TiPt3Si4 (Pm), neutral Pt vacancy (site 1 of 3), 32-atom cell, from the pure elements by PET-OMAD-S (machine-learned potential) -> defect formation energy 1.97 eV
cubic GeTe (Fm-3m), (100) surface, 18.0 Å film by GGA-PBEsol -> average nearest-neighbor distance 2.789 Å, z_max − z_min of the slab's atomic positions 14.83 Å, shortest interatomic contact 2.747 Å